{"formula": "surface step Cu(acac)2* → Cu(acac)* + acac* on a θ-CuAl₂(001) slab with Al termination carrying 3.8 preadsorbed CH₃ per nm²", "case": "1.83 nm² cell, acac: acetylacetonate", "xc": "rev-vdW-DF2", "remark": "the surface itself rearranges; the search may have missed a lower arrangement of the layer", "Cu-O bond length in the transition state (breaking bond) [Å]": 3.41, "magnitude of the imaginary vibrational wavenumber at the saddle point, slab kept rigid [cm^-1]": 46, "ZPE difference between transition state and initial state [eV]": -0.01}